Simulation summary

DFT-PBEsol gives a neutral C vacancy in YFeC (space group P42/mmc) (24-atom cell) a near-Fermi-level density of states (DOS, window half-width ≈ 0.4 eV) of 0.859 states/eV per atom, a degree of spin polarisation around EF of -26.66 %, a total spin moment per cell of 7.525 μ_B and a maximum site-projected spin moment of 1.171 μ_B.
r2SCAN+SOC gives the BaAuSn (100) surface (space group #44) (9.9-Å-thick slab) (remark: doubtful: it includes the strain energy of another functional's geometry) a specific surface energy of 0.7 J/m^2.
HSE03 gives the (100) surface of In5Cl3I2 (space group C2/m) (6.3 Å film) an EA of 2.7 eV.
DFT (r2SCAN) gives a (100) film of Zr2Ge (ca. 8 Å thick, outermost germanium exchanged for antimony) a near-Fermi-level density of states (DOS, window half-width ≈ 0.2 eV) of 1.020 states/eV per atom.
hybrid DFT (HSE06) predicts that neutral Se on the S site (Se_S) in Sr3SSe2 (space group #164) (24 atoms per supercell) has an average outward displacement of the defect's nearest neighbors of 0.042 Å and a largest displacement of a host atom of 0.043 Å.
r2SCAN+rVV10+SOC gives neutral interstitial Al (Al_i) in In4GaAl3N8 (space group #6) (supercell size: 32 atoms, reference: pure elements) (remark: doubtful: it includes the strain energy of another functional's geometry) a ΔEf of 3.8 eV.
DFT (r2SCAN) gives the Cu4Al (001) surface (space group #11) (12.7-Å-thick slab) a near-Fermi-level density of states (DOS, window half-width ≈ 0.2 eV) of 0.364 states/eV per atom.
DFT-PBEsol predicts that the (010) surface of Ag2GeTe3 (space group Cc) (20.0 Å film) has an ionisation energy of 4.8 eV.
LDA+U predicts that the (010) surface of LiMnF4 (space group P21/c) (11.6 Å film) has a magnetization M of 0.7 μB per atom.
hybrid DFT (HSE06) gives CsRu2As2 (space group #139) a near-Fermi-level density of states (DOS, window half-width ≈ 0.2 eV) of 0.478 states/eV per atom.
DFT (r2SCAN) gives vanadium incorporated on the Si sublattice in 3C-silicon carbide (space group #216) (6.25% V-doped) a total spin moment per cell of 1 μ_B and a maximum site-projected spin moment of 0.838 μ_B.
DFT (r2SCAN) predicts that a neutral vacant N site (Va_N) (site 1 of 3) in SrCa2WN4 (space group #31) (32 atoms per supercell) has a total spin moment per cell of 1 μ_B and a maximum site-projected spin moment of 0.043 μ_B.